{"formula": "C2NbSi", "sg": "R3m", "case": "(11-20) slab, slab thickness = 8.0 Å", "xc": "optB88-vdW", "vacuum work function [eV]": 4.3}